Simulation summary

We ran B3LYP-D4/C-PCM with 12 explicit outer waters on [Ta(O2)2(OH)2(H2O)]- (solvent: water) (pentagonal bipyramidal, singlet, ligand bound by 4 O; ligand, in any protonation state: peroxide) and found that its mean bond length from Ta to the ligand's O is 2.015 Å, its mean bond length from Ta to hydroxide is 1.975 Å, its mean bond length from Ta to water is 2.229 Å, its number of hydrogen bonds donated to the outer waters is 4 and its number of hydrogen bonds accepted from the outer waters is 7.
When [Ta(H3SiO4)(OH)4(H2O)] in water (octahedral, singlet, ligand bound by 1 O, protonated at O ×3; ligand, in any protonation state: silicate) is calculated with B3LYP-D4/C-PCM with 12 explicit outer waters, the mean bond length from Ta to the ligand's O is 1.951 Å, the mean bond length from Ta to hydroxide is 1.965 Å, the mean bond length from Ta to water is 2.294 Å, the number of hydrogen bonds donated to the outer waters is 8 and the number of hydrogen bonds accepted from the outer waters is 6.